DFT results

1. LiMg intermetallic in P-3m1, No. 164, 2/2 SL: PBEsol calculated density 1.221 g/cm³, cell parameter a 3.119 Å, unit cell dimension c 10.09 Å, average bond length from Mg to its 12 closest atoms 3.122 Å